Simulation summary

Calculations on the vapor-phase conversion of MoF6 and Ga(CH3)3 into Mo(CH3)F5 and Ga(CH3)2F by exchange of ligands with ωB97X-D3(BJ) yield a d(Mo–C) of the new bond in the first product of 2.11 Å, a Mayer bond order of the new Mo-C bond in the first product of 1.10, a q_Hirshfeld(Mo) in product 1 of 1.07 e, a r_Ga–F (new bond in product 2) of 1.78 Å, a Ga-F Mayer BO (bond formed, product 2) of 0.93 and a Hirshfeld charge on Ga in the second product of 0.59 e. With r2SCAN, we obtain for an O atom (bonded to 4 In; 3.28 Å from the defect) at interstitial H (charge -1; as H on metal; nearest metals In at 1.8 Å, In at 2.0 Å, Ga at 2.4 Å, Ga at 3.3 Å and Ga at 3.6 Å) in amorphous In-Ga mixed oxide with a molar In-to-Ga ratio of 2:1 (remark: such values missed their lab check; a learned potential made the glass; usually not the lowest form at this charge) a C_Q(¹⁷O) of 3.37 MHz and an electric-field-gradient (EFG) asymmetry η of 0.20. Calculations on an isolated pair of neutral Lu atoms (lowest electronic state found, spin-unrestricted) with scalar-relativistic r2SCAN yield a N↑ − N↓ at 0.9 Å separation of 0.00, a N↑ − N↓ at 1 Å separation of 0.00, a N↑ − N↓ at 1.1 Å separation of 0.00, a N↑ − N↓ at 1.2 Å separation of 2, a N↑ − N↓ at 1.3 Å separation of 4 and a N↑ − N↓ at 1.4 Å separation of 4. With r2SCAN+rVV10, we obtain for the reaction Si-O + H2S → Si-SH + H-O of one molecule with one Si-O bond in low-k organosilicate glass (SiCOH) with a 1:1 CH3:Si ratio (Si22C22O33H66 supercell) (at one 1.65 Å bond picked for a low product, with the attacked Si bonded to 3 O and 1 C, and the leaving O to 2 Si at an angle of 128° to the bond, with the molecule beside it, before it reacts) (remark: the glass is a bond-switching model) a Si···O separation of the attacked centre and the leaving atom of 1.65 Å, a Si···S separation of the attacked centre and the guest molecule's S of 4.46 Å, a d(S_molecule–H_transferred) of 1.34 Å and a separation between the departing oxygen and the hydrogen being transferred of 2.78 Å. With rev-vdW-DF2//r2SCAN+rVV10, we obtain for the etch step (*NH)2(*O)Si(OH) + HF(g) → (*NH)2(*O)SiF + H2O(g) (HF replacing OH) on amorphous Si2N2O surface with 1.7 NH2/nm², 3.4 OH/nm² and 3.4 NH/nm² (at the Si atom initially bonded to two O (1.62, 1.66 Å) and two N (1.70, 1.73 Å), 1.62 Å bond cleaved, 1.18 nm² surface cell) (remark: not checked against measurements; one patch of a glass that a learned potential made; one site of one small amorphous model; the surface is metastable, as it has a lower form) a reactant adsorption energy (negative if bound) of -0.82 eV. Calculations on the dissociation SiH2I2* → SiHI2* + H* on the mixed Ru/Si-terminated RuSi(110) surface (CsCl structure) precovered with 3.1 PF3 per nm² (surface cell area 0.97 nm²) with rev-vdW-DF2 yield a r(Si···H) of the scissile bond in the transition structure of 2.11 Å, an abs(ν_imag) at the TS, rigid slab of 271 cm⁻¹, a Q_ads^TS (Bader, net) of 0.13 e and a zero-point energy contribution to the forward activation barrier of -0.04 eV. Calculations on an extra Rh atom in low-density amorphous SiO2 (q = 0, mean over supercells) with r2SCAN (remark: not checked against measurements; the glass is a bond-switching model) yield a migration barrier over 10 Å from the lowest-energy site of 1.24 eV. With r2SCAN+rVV10+SOC, we obtain for Si_Sn in a puckered SnS single layer without substrate (remark: the same atoms are lower as another defect; one charge is never the lowest in HSE06 (negative U); such values missed their lab check) a (0/1-) level relative to the valence band maximum of 2.14 eV, a (0/1-) level's depth below the conduction band minimum of -0.36 eV and an ε(0/-1) vs. vacuum of -2.82 eV. Calculations on O migration toward the surface in the Si/Ti-terminated C54-TiSi2(131) slab (a < b < c setting, O coverage 1.4 nm⁻², outward, lowest-energy site ≤ 2.15 Å deep → lowest-energy surface site) with RPBE on rescaled rev-vdW-DF2 geometries (remark: not checked against measurements; run without spin, though it may be magnetic) yield an energy barrier for the entire pathway, neglecting zero-point vibrational energy of 0.10 eV. Calculations on an adlayer of P(CH3)3 on Al/Cu-terminated η2-CuAl(001) (axes b < c < a) (surface cell area 1.23 nm²) with rev-vdW-DF2 (remark: not checked against measurements) yield a mean adsorption energy (per adsorbate, negative for favorable adsorption) at a surface density of 0.8 nm⁻² of -1.37 eV, a mean adsorption energy (per adsorbate, negative for favorable adsorption) at a surface density of 1.6 nm⁻² of -1.32 eV, a mean adsorption energy (per adsorbate, negative for favorable adsorption) at a surface density of 2.4 nm⁻² of -1.23 eV and a mean adsorption energy (per adsorbate, negative for favorable adsorption) at a surface density of 3.2 nm⁻² of -1.02 eV. With r2SCAN+rVV10, we obtain for a free-standing (010) film of 12 cation layers cut from β (C2/m) Ga2O3 (indexed on a 12.2 × 3.0 × 5.8 Å cell, bare) (remark: not checked against measurements) an average Bader charge per cation in cation layer 1 from each surface, both sides averaged of 1.89 e, an average Bader charge per cation in cation layer 2 from each surface, both sides averaged of 1.92 e, an average Bader charge per cation in cation layer 3 from each surface, both sides averaged of 1.95 e, an average Bader charge per cation in cation layer 4 from each surface, both sides averaged of 1.95 e, an average Bader charge per cation in cation layer 5 from each surface, both sides averaged of 1.95 e and an average Bader charge per cation in cation layer 6 from each surface, both sides averaged of 1.95 e. With LC-ωPBE-D3(BJ)/SMD//B3LYP-D4, we obtain for the aqueous oxidation of the Si-Si bond of Si(OH)3-SiH2BH3⁻ (a cluster model of boron-doped silicon) by H2O2 (+3 explicit H2O, 1 M etchant, 1-step oxidation) (remark: this method missed its lab check) a G_rel of the reactant complex (RC) at 25 °C, with the infinitely separated reactants set to zero of 25.0 kJ/mol, a ΔG‡ relative to separated reactants for 2 Si-O bonds forming, Si-Si bond breaking, O-O bond breaking and 3 H transfers, 25 °C of 142.0 kJ/mol and a free energy of the product complex with respect to the isolated reactants at 25 °C of -522.3 kJ/mol.